Calculated properties

At the LDA level, Sr2Zn7Al in P-4m2 shows an average DOS within approximately ±0.4 eV of the Fermi level of 0.464 states/eV per atom.
At the PBEsol level, an Au dopant on an In site (Au_In) in InZn2Mg5 in Fmmm, #69 (substituted fraction x = 1/4) shows an average DOS within approximately ±0.4 eV of the Fermi level of 0.357 states/eV per atom.
At the rVV10 level, the neutral Sn vacancy (V_Sn) (site 2 of 2) in Sn3TaS8 in P-3m1, #164 (calculated in a cell of 36 atoms) shows an average DOS within approximately ±0.4 eV of the Fermi level of 0.536 states/eV per atom.
According to r²SCAN+SOC, a neutral Zr-on-Hf antisite defect (Zr_Hf) in ZrHf2C2N in P-3m1, #164 (calculated in a cell of 24 atoms) has an average DOS within approximately ±0.4 eV of the Fermi level of 0.153 states/eV per atom.
According to WC, CuZr5Sb3 in P63/mcm, #193 has an average DOS within approximately ±0.4 eV of the Fermi level of 0.616 states/eV per atom.
At the LDA level, Ga3AlLa4 in C2/m, #12 shows an average DOS within approximately ±0.4 eV of the Fermi level of 0.636 states/eV per atom.
According to LDA, a neutral As vacancy (next to 2 Ni, 2 Pd and 3 Zr) in Zr3PdNi3As4 in Pm (33-atom cell) has an average DOS within approximately ±0.4 eV of the Fermi level of 0.495 states/eV per atom.
At the BEEF-vdW level, Mo3TiC2N2 in P3m1, #156 shows an average DOS within approximately ±0.4 eV of the Fermi level of 0.381 states/eV per atom, a degree of spin polarisation around EF of -3.55 % and a largest local spin magnetic moment μ_spin of 0.502 μB.
According to optB88-vdW, a Sb dopant on a S site (Sb_S) (next to 2 Ta and 1 Zr) in ZrTaS4 in P2/m, #10 (substituted fraction x = 1/16) (remark: doubtful: the average over energy may be far from the value at the Fermi level itself, and can even change the other way) has an average DOS within approximately ±0.4 eV of the Fermi level of 0.350 states/eV per atom.
According to LDA, CaAg6Al6 in C2/m has an average DOS within approximately ±0.4 eV of the Fermi level of 0.295 states/eV per atom.
According to HSE06, a Cu dopant on a Co site (Cu_Co) (8-fold site) in Al2Co3Fe in P4/mmm, #123 (substituted fraction x = 1/12) (remark: doubtful: the cells may be in different spin or electronic states, so their differences needn't come from the stated change) has an average DOS within approximately ±0.4 eV of the Fermi level of 0.232 states/eV per atom, a degree of spin polarisation around EF of 13.53 % and a cell spin magnetic moment of 24.93 μB.
At the r²SCAN level, the neutral Ni vacancy (V_Ni) in NiLa2N2 in I4/mmm, #139 (calculated in a cell of 25 atoms) shows an average DOS within approximately ±0.4 eV of the Fermi level of 0.375 states/eV per atom.
According to LDA, ZrPd7As2 in Fmmm has an average DOS within approximately ±0.4 eV of the Fermi level of 0.434 states/eV per atom.
According to PBEsol, TiIrO4 in Pmn21 (remark: doubtful: the average over energy may be far from the value at the Fermi level itself, and can even change the other way) has an average DOS within approximately ±0.4 eV of the Fermi level of 0.318 states/eV per atom.
According to vdW-DF, Mo3Cs2As3 in P-6m2, #187 has an average DOS within approximately ±0.4 eV of the Fermi level of 0.562 states/eV per atom.
At the r²SCAN level, a Sb dopant on a Hf site (Sb_Hf) (15-fold site) in Hf5Si3 in P63/mcm, #193 (substituted fraction x = 1/20) shows an average DOS within approximately ±0.4 eV of the Fermi level of 0.524 states/eV per atom.
According to LDA, Zn6Cu6Mg in P6/mmm, #191 has an average DOS within approximately ±0.4 eV of the Fermi level of 0.279 states/eV per atom.
At the PBEsol level, Co4ZrGe6 in I-42m, #121 shows an average DOS within approximately ±0.4 eV of the Fermi level of 0.564 states/eV per atom.
At the HSE06 level, Ba2Pd6SiP in R-3m shows an average DOS within approximately ±0.4 eV of the Fermi level of 0.308 states/eV per atom.
At the PBEsol level, La2RuRh3Si2P2 in C2 shows an average DOS within approximately ±0.4 eV of the Fermi level of 0.532 states/eV per atom and a ΔE_mix vs. I4mm LaRu2SiP and I4mm LaRh2SiP of 0.835 meV per atom.
At the LDA level, a neutral Sn vacancy (site 2 of 3) in Sr2Zn5Sn3 in P4mm (30-atom cell) shows an average DOS within approximately ±0.4 eV of the Fermi level of 0.342 states/eV per atom.
According to r²SCAN, InCuAu in I4mm, #107 has an average DOS within approximately ±0.4 eV of the Fermi level of 0.299 states/eV per atom.
At the r²SCAN level, a Ta dopant on a Ti site (Ta_Ti) in AuTi in P4/mmm, #123 (substituted fraction x = 1/16) shows an average DOS within approximately ±0.4 eV of the Fermi level of 1.120 states/eV per atom.
At the LDA level, a Sn dopant on an Al site (Sn_Al) (site 1 of 2) in ZrHf2Al4C6 in R-3m, #166 (substituted fraction x = 1/16) shows an average DOS within approximately ±0.4 eV of the Fermi level of 0.134 states/eV per atom.
According to vdW-DF2, Ti3V2Al in Cmmm has an average DOS within approximately ±0.4 eV of the Fermi level of 1.691 states/eV per atom.
At the HSE06 level, Li substituting for Ir in Mo3Ir in Pm-3n (1 in 8) shows an average DOS within approximately ±0.4 eV of the Fermi level of 0.821 states/eV per atom.
According to r²SCAN-L, a La dopant on a U site (La_U) in AlB2-type UB2 (substituted fraction x = 1/12) has an average DOS within approximately ±0.4 eV of the Fermi level of 1.024 states/eV per atom.
According to HSE06+D3(BJ), a Te dopant on a Se site (Te_Se) (site 8 of 8) in MoW2TaSe8 in Cm, #8 (dopant: Te, 6.25%) (remark: doubtful: the cells may differ in a second way, such as a distortion that only some of them made, so their differences needn't come from the stated change) has an average DOS within approximately ±0.4 eV of the Fermi level of 0.124 states/eV per atom.
According to PBEsol, Ni5PdPtFe in Pmmm, #47 has an average DOS within approximately ±0.4 eV of the Fermi level of 1.202 states/eV per atom, a degree of spin polarisation around EF of -49.13 % and a largest local spin magnetic moment μ_spin of 2.954 μB.
According to r²SCAN, a neutral Ni-on-Al antisite in MgNi2Al in Fm-3m (32-atom cell) has an average DOS within approximately ±0.4 eV of the Fermi level of 0.587 states/eV per atom.
According to PBEsol, V2PdAuS4 in P-3m1 has an average DOS within approximately ±0.4 eV of the Fermi level of 0.390 states/eV per atom.
According to HSE06, a neutral H interstitial (H_i) in RhIrBaB2 in I-4m2, #119 (calculated in a cell of 25 atoms) has an average DOS within approximately ±0.4 eV of the Fermi level of 0.207 states/eV per atom.